r2SCAN run on tetragonal Ni₅SnB (P4/mmm) finished: colour CIELAB (L*) = 82, colour CIELAB (a*) = -2, colour CIELAB (b*) = 3, colour CIELAB (C*) = 4
r2SCAN run on orthorhombic Ta₆RhPt₅ (Immm) finished: colour CIELAB (L*) = 82, colour CIELAB (a*) = -1, colour CIELAB (b*) = 4, colour CIELAB (C*) = 4